PH₃* → PH₂* + H* on Al/Co-terminated CoAl(110); rev-vdW-DF2 (remark: this method missed its lab check; the saddle is mainly another motion than the bond's breaking); E_a from the adsorbed reactant 0.07 eV; saddle-point energy with respect to the gaseous reactant -1.60 eV
breakdown of CHNC already adsorbed on molybdenum (111) into CH* and CN*; r²SCAN+rVV10//rev-vdW-DF2 (remark: the same calculation in rev-vdW-DF2 missed its lab check); E_a from the adsorbed reactant 0.63 eV
surface reaction Al(CH₃)₃F_ads → Al(CH₃)₃_ads + F_ads on single-crystal W(110); r²SCAN+rVV10//rev-vdW-DF2 (remark: the same calculation in rev-vdW-DF2 missed its lab check; a pose with a barely broken bond is lower; only an estimate, as no saddle converged; the top lies below the separated reactants or products); E_a from the adsorbed reactant -0.02 eV
CH₃CH₂CH* dissociation to CH₃CH₂C* and H* on C54-phase TiSi₂(131) with mixed Si/Ti termination (indexed with a < b < c); optB88-vdW//rev-vdW-DF2 (remark: the same calculation in rev-vdW-DF2 missed its lab check); E_a from the adsorbed reactant 0.86 eV